| formula | space group | system | functional | result |
|---|---|---|---|---|
| rhombohedral GaAl6P7 | R3m | +1% axial strain in the [1-100] direction | revPBE | strain energy per atom 0.861 meV per atom; longitudinal stress in uniaxial tension (+) or compression (−) 1.261 GPa |
| hexagonal BiSbTe4 | P-6m2 | - | r2SCAN | calculated energy gap 0.00 eV |